Computed values

According to PBEsol, Eu-substituted polar orthorhombic ZrO2 with Eu on 12.5% of cation sites and 3.12% of the O sites vacant to compensate it (fully relaxed, single Zr28Eu4O62 SQS) (remark: not checked against measurements; a more distorted form of the stress-free polar phase is lower) has an orientationally averaged ε∞ of 5.32.